When HfTa2Si [Cmcm] is calculated with DFT (r2SCAN), the stiffness coefficient c11 is 263 GPa, the stiffness coefficient c12 is 106 GPa, the stiffness coefficient c13 is 148 GPa, the stiffness coefficient c22 is 349 GPa, the stiffness coefficient c23 is 121 GPa and the stiffness coefficient c33 is 302 GPa.
We ran r2SCAN+U on NiFe2V3(PO4)6 [P1, No. 1] and found that its stiffness coefficient c24 is -10.3 GPa, its stiffness coefficient c25 is 0.7 GPa, its stiffness coefficient c26 is -23.3 GPa, its stiffness coefficient c34 is -14.4 GPa, its stiffness coefficient c35 is -20.1 GPa and its stiffness coefficient c36 is -1.5 GPa.
We ran DFT (r2SCAN) on Sr3Mg2In4 [C2/m, No. 12] and found that its stiffness coefficient c44 is 27.9 GPa, its stiffness coefficient c55 is 15.7 GPa, its stiffness coefficient c66 is 30.8 GPa, its stiffness coefficient c15 is -8.5 GPa, its stiffness coefficient c25 is 3.5 GPa and its stiffness coefficient c35 is -12.5 GPa.
We ran DFT (r2SCAN) on CaPdIn3 [I4mm, No. 107] and found that its stiffness coefficient c11 is 73.4 GPa, its stiffness coefficient c12 is 44.4 GPa, its stiffness coefficient c13 is 56.5 GPa, its stiffness coefficient c33 is 87.6 GPa, its stiffness coefficient c44 is 18.8 GPa and its stiffness coefficient c66 is 26.9 GPa.
When BaIr(PO4)2 [C2/m, No. 12] is calculated with DFT (r2SCAN), the stiffness coefficient c11 is 100 GPa, the stiffness coefficient c12 is 53.5 GPa, the stiffness coefficient c13 is 31.9 GPa, the stiffness coefficient c22 is 201 GPa, the stiffness coefficient c23 is 84.2 GPa and the stiffness coefficient c33 is 120 GPa.
We ran DFT (r2SCAN) on BaLa2WO7 [P21/c] and found that its stiffness coefficient c11 is 138 GPa, its stiffness coefficient c12 is 73.0 GPa, its stiffness coefficient c13 is 78.3 GPa, its stiffness coefficient c22 is 174 GPa, its stiffness coefficient c23 is 69.2 GPa and its stiffness coefficient c33 is 202 GPa.
When C6H18I4N2Pb [P21/c, No. 14] is calculated with r2SCAN+rVV10, the stiffness coefficient c44 is 8.1 GPa, the stiffness coefficient c55 is 8.7 GPa, the stiffness coefficient c66 is 6.8 GPa, the stiffness coefficient c15 is -2.7 GPa, the stiffness coefficient c25 is -0.2 GPa and the stiffness coefficient c35 is -1.1 GPa.
When CaIr2SiAs [P4/nmm, No. 129] is calculated with DFT (r2SCAN), the stiffness coefficient c11 is 206 GPa, the stiffness coefficient c12 is 151 GPa, the stiffness coefficient c13 is 124 GPa, the stiffness coefficient c33 is 224 GPa, the stiffness coefficient c44 is 56.4 GPa and the stiffness coefficient c66 is 63.7 GPa.
We ran DFT (r2SCAN) on Cu4SiP8 [I41/a, No. 88] and found that its stiffness coefficient c11 is 142 GPa, its stiffness coefficient c12 is 60.6 GPa, its stiffness coefficient c13 is 72.5 GPa, its stiffness coefficient c33 is 187 GPa, its stiffness coefficient c44 is 77.6 GPa and its stiffness coefficient c66 is 71.3 GPa.
When Ti3V2N4 [C2/m, No. 12] is calculated with DFT (r2SCAN), the stiffness coefficient c11 is 448 GPa, the stiffness coefficient c12 is 134 GPa, the stiffness coefficient c13 is 168 GPa, the stiffness coefficient c22 is 517 GPa, the stiffness coefficient c23 is 117 GPa and the stiffness coefficient c33 is 524 GPa.
When BaRhAsO6 [P312, No. 149] is calculated with DFT (r2SCAN), the stiffness coefficient c11 is 223 GPa, the stiffness coefficient c12 is 113 GPa, the stiffness coefficient c13 is 57.1 GPa, the stiffness coefficient c33 is 127 GPa, the stiffness coefficient c44 is 35.5 GPa and the stiffness coefficient c15 is 17.9 GPa.
We ran DFT (r2SCAN) on SrRuO3 [Cmcm, No. 63] and found that its stiffness coefficient c11 is 364 GPa, its stiffness coefficient c12 is 93.0 GPa, its stiffness coefficient c13 is 72.0 GPa, its stiffness coefficient c22 is 219 GPa, its stiffness coefficient c23 is 129 GPa and its stiffness coefficient c33 is 371 GPa.